Compound & Space group & Theory & Remark & ΔE$_{mix}$ vs. P63/mmc TaS$_2$ and P63/mmc NbS$_2$ [meV/atom] \\
\hline
TaNbS4 & C2/m & MS-PBEl & doubtful: it includes the strain energy of another functional's geometry & -2.914 \\